[LAK on r²SCAN geometries] amorphous GaZnO_x (Ga/Zn = 5/1), Ga atom (neighbours O at 1.82, 1.83, 1.87 and 1.87 Å; nearest metal Ga at 3.05 Å; 4.28 Å from the defect) at an O vacancy holding one H (charge 0; as H on metal; the missing O was bonded to 3 Ga; nearest metals Ga at 1.7 Å, Ga at 2.2 Å, Ga at 2.3 Å, Zn at 3.2 Å and Ga at 3.5 Å) (remark: not checked against measurements; a learned potential made the glass; the isotropic part lacks core polarization; this form is never the stable one in HSE06): isotropic hyperfine coupling a_iso of gallium-69 = 82.0 MHz, ⁶⁹Ga principal HFCC (smallest in magnitude) = 79.3 MHz, intermediate-magnitude principal component of the gallium-69 hyperfine interaction = 79.4 MHz, principal ⁶⁹Ga HFCC (largest in magnitude) = 87.4 MHz